(11-20) C1 Ge4 Si3 surface (#156), 3.8 Å film | PBE | theoretical band gap: 0.5 eV
CrAlB$_3$ (chromium aluminum boride) (#8), (010)-oriented surface, 7.3 Å film | PBE (remark: doubtful) | theoretical band gap: 0.0 eV